{"formula": "the reaction AlH(CH3)2* → AlH(CH3)* + CH3* on Al-terminated Al3Ta(110) precovered with 5.7 I per nm²", "case": "1.4 nm² cell", "xc": "rev-vdW-DF2", "remark": "this method missed its lab check on clean surfaces' barriers; the layer rearranges into a higher form than its reference, and a lower one may exist; an adsorbed state may be short-lived; only an estimate, as no saddle converged; further bonds break past the saddle", "activation barrier for the back reaction starting from separately adsorbed products [eV]": 0.03}
{"formula": "the reaction Al(N(CH3)2)2(dmap)* → Al(N(CH3)2)(dmap)* + N(CH3)2* on Al-terminated Ni2Al3(10-11)", "case": "dmap: 1-dimethylamino-2-propoxide", "xc": "rev-vdW-DF2", "remark": "the barrier may be far too high, as the path may not begin at the reactant's lowest pose", "Al-N bond length in the transition state (breaking bond) [angstrom]": 3.21, "transition-state imaginary-mode wavenumber with immobile slab atoms, sign dropped [cm-1]": 144, "Bader charge on the adsorbate in the transition state (net) [e]": -1.60, "ΔZPE‡ (forward) [eV]": -0.02}
{"formula": "amorphous oxide of Ga and Zn in the atomic ratio 1:1", "case": "H atom (neighbours Ga at 1.63 Å (which has 5 O), Zn at 2.19 Å (4 O); nearest O at 2.50 and 2.51 Å) at interstitial H (charge -1; as H on metal; nearest metals Ga at 1.6 Å, Zn at 2.2 Å, Ga at 2.5 Å, Zn at 2.9 Å and Zn at 3.0 Å)", "xc": "r2SCAN meta-GGA", "remark": "such values missed their lab check, which had only other elements; a learned potential made the glass; usually not the lowest form at this charge", "nuclear quadrupole coupling constant C_Q of ²H [MHz]": 0.057, "electric-field-gradient (EFG) asymmetry η": 0.14}
{"formula": "zinc-blende InP", "sg": "F-43m, cubic", "case": "Mo substituting for In, net magnetization 2 μB (q = +1), 1 μB (q = 0)", "xc": "r2SCAN meta-GGA", "remark": "such values missed their lab check", "FWHM at 0 K of the luminescence from hole capture by a centre of charge 0 [eV]": 0.11}
{"formula": "amorphous oxide of In and Zn in the atomic ratio 1:5", "case": "Zn atom (bonded to 4 O at 1.94 to 2.04 Å) (the lower in coupling of 2 such), defect-free, melt-quenched sample 3", "xc": "LAK on r2SCAN geometries", "remark": "such values missed their lab check; a learned potential made the glass", "⁶⁷Zn quadrupole coupling constant (C_Q) [MHz]": 10.5}
{"formula": "MgO(100) (initially clean) + 8.5 HBr(ads) per nm²", "case": "removal of one surface atom as H2O(g), surface unit cell of 1.41 nm²", "xc": "rev-vdW-DF2//r2SCAN+rVV10", "remark": "not checked against measurements; a rebuilt layer, which a real surface needn't reach; an upper bound", "minimum removal energy over the sites sampled, any ligands coming from the surface [eV]": 2.60}
{"formula": "non-crystalline In–Ga–Zn oxide with [In]:[Ga]:[Zn] = 2:3:1", "case": "Ga atom (neighbours O at 1.91, 1.94, 1.95 and 2.01 Å; H at 1.65 Å; nearest metal In at 2.87 Å; 1.65 Å from the defect) at an O vacancy with one H 2.0 Å away (charge -1; as H on metal; the missing O was bonded to 1 In and 2 Ga; the metals nearest to the vacant site are In at 1.5 Å, Ga at 2.0 Å, Ga at 2.6 Å, Zn at 3.3 Å and Ga at 3.4 Å)", "xc": "HSE06 ΔSCF on r2SCAN geometries", "remark": "not checked against measurements; a learned potential made the glass; it may ionize in a larger cell; metals trap two of the electrons, and in HSE06 such forms are almost never as stable as charge +1; without the cell's charged background, about 0.2 eV higher per unit of positive charge", "Ga 2p core-level shift (CLS) from the mean Ga binding energy in the pristine film [eV]": -0.68}
{"formula": "bare Mo(110)", "case": "Cl atom (bonded to 3 Mo of the surface) of reacted SiH3Cl (split into SiH2 (on Mo), H (on Mo) and Cl (on Mo)), coverage 0.89 per nm²", "xc": "PBEsol ΔSCF on r2SCAN+rVV10 geometries", "remark": "its lab check passed, but had no case like this; other products may be lower", "EB(Cl 2p3/2) (EF = 0, calibrated to one experimental line) [eV]": 199.43}